Computed values

Zn₃Cd₃SeOTe₄ [Cm, no. 8] / GGA-PBEsol (remark: doubtful: the cell and its end members may not have kept one structure) / formation energy referenced to the Cm phases of Cd₃Zn₃Se₂Te₄ and Cd₃Zn₃O₂Te₄: 33.75 meV/atom